PBE+D3(BJ) gives a freestanding sheet of WMo₃SeTe₇ in Pm, no. 6 (thickness of 2 layers) a DOS within ~0.2 eV of E_F of 0.307 states/eV per atom.

GGA-PBEsol gives the (10-10) surface of hcp Pt in P63/mmc (12.0 Å film) (remark: doubtful: it includes the strain energy of another functional's geometry) a surface formation energy of 1.4 J/m². Experiment gives Pt (Fm-3m) a mean surface energy of 2.28 J/m² (at the melting point).

r²SCAN gives a (110)-oriented surface of TaNbRu₂ in P4/mmm, no. 123 (6.4-Å-thick slab) a DOS within ~0.2 eV of E_F of 0.732 states/eV per atom.

GGA-PBEsol gives a (112̄0)-oriented surface of KInS₂ in R3̄m, no. 166 (7.9-Å-thick slab) an ionization energy of 5.1 eV.

revPBE predicts that Ni₃PtPd₂Au₂ in Fmm2, no. 42 has a largest local spin magnetic moment μ_spin of 0.749 μ_B.

r²SCAN predicts that a (100)-oriented surface of NiCu₂ in Immm, no. 71 (3.7-Å-thick slab) has a work function φ of 4.5 eV.

GGA-PBEsol predicts that In₃GaSb₄ in P4̄3m, no. 215 has a bulk modulus of 45 GPa.

r²SCAN gives a freestanding sheet of SnBiSbTe₄ (remark: doubtful) an electron affinity χ of 4.3 eV.

r2SCAN+D3(BJ)-ATM predicts that a freestanding sheet of TiPBr in P3m1, no. 156 (thickness of 5 layers) has a cleavage energy E_cl of 0.4 J/m².

PET-MAD-S 1.6 (machine-learned potential) gives HfZr₃CN₃ in Amm2, no. 38 a formation energy from the elements of -1.8 eV per atom.

GGA-PBEsol predicts that beta-tin silicon has an a of 4.769 Å, a c-axis lattice parameter of 2.643 Å, a D_calc of 3.104 g/cm3, a mean nearest-neighbour (NN) spacing of 2.474 Å and a minimum nearest-neighbour distance of 2.474 Å. Measurements on Si (cubic, Fd-3m) find a density of 2.33 g/cm³ (298 K).

r2SCAN+D3(BJ) predicts that a slab cut parallel to the (010) plane of calcium fluoride (CaF₂) (about 8 Å thick, with bromine in place of the outermost fluorine) has an ionization energy of 6.3 eV.

GGA-PBE gives TiTa₂Al₉ in Fmmm, no. 69 a DOS within ~0.4 eV of E_F of 0.271 states/eV per atom.

HSE03 predicts that MgBiSbO₆ in P4₂nm, no. 102 (remark: doubtful: it includes the strain energy of another functional's geometry) has an excess enthalpy over a mechanical mixture of P42/mnm MgBi₂O₆ and P42/mnm MgSb₂O₆ of 3.227 meV/atom.

PBEsol+D3(BJ) gives the neutral V_Cu defect in fluorite-type Al₂Cu (periodic cell with 24 atoms) a DOS within ~0.4 eV of E_F of 0.300 states/eV per atom.

PET-MAD-S 1.6 (machine-learned potential) gives a (100)-oriented surface of NbSiAs in P4/nmm, no. 129 (8.8-Å-thick slab) a surface formation energy of 2.0 J/m².

vdW-DF-cx gives a freestanding sheet of MoTe₄Br in P1̄, no. 2 (1 monolayer) an electron affinity χ of 4.2 eV.

GGA-PBEsol gives NaScNCl in R3m, no. 160 an a of 3.378 Å, a c-axis lattice parameter of 19.12 Å, a D_calc of 3.095 g/cm3, a mean nearest-neighbour (NN) spacing of 2.375 Å and a mean Na–neighbor distance (6 nearest neighbors) of 2.680 Å.

GGA-PBEsol gives HfSnSe₄ in I4₁/a, no. 88 an a of 6.458 Å, a c-axis lattice parameter of 13.75 Å, a D_calc of 7.101 g/cm3, a mean nearest-neighbour (NN) spacing of 2.630 Å and a minimum nearest-neighbour distance of 2.617 Å.

GGA-PBE gives the (11-20) surface of Al3As2Sb in P3m1 (6.2 Å film) an ionization energy of 5.0 eV.

PBEsol+D3 predicts that ZnCdAl4Se8 in C2 has an atomic volume of 24 Å3/atom.

r²SCAN gives Zn substituting for Al (site 3 of 3) in ZrAl3 in C2/m (1 in 24) a substitution energy E_sub of 0.2 eV.

GGA-PBE predicts that a neutral Ga vacancy (next to 4 P) in Ga2AlP2As in P3m1 (24-atom cell) has a computed max. energy gap near E_F of 1.418 eV and a computed electronic gap between occupied and empty levels of 0.000 eV.

optB88-vdW gives a sheet of HfTeS2 in P21/m (2 layers) a computed E_g of 0.0 eV.